Simulation summary

Compound, Space group, Method, Result
Sc6SnAs2Te3, C2/m, r²SCAN, unscreened Drude plasma energy 3.15 eV; smallest principal value of unscreened ħω_p 2.49 eV; lowest plasmon energy 16.45 eV; solar absorptance α_s (opaque) 60 %; visible light transmittance of a 10 nm film 42 %; width of the hyperbolic frequency range 0.00 eV
C15H18Cl2S2, C2/c, HSE06, computed bandgap 4.41 eV